We ran DFT (r2SCAN) on the 13 non-hydroxyl O atoms (those within 4 Å of the defect) at interstitial H (charge +1; as a hydroxyl; nearest metals Zn at 2.5 Å, Ga at 2.5 Å, Zn at 2.5 Å, Ga at 2.7 Å and Zn at 3.0 Å) in amorphous InGaZnO4 with a low mass density of 5.53 g cm⁻³ (remark: not checked against measurements; a learned potential made the glass; without the cell's charged background, about 0.2 eV higher per unit of positive charge) and found that its average defect-induced change in the initial-state O 1s binding energy of the same atoms is 0.20 eV.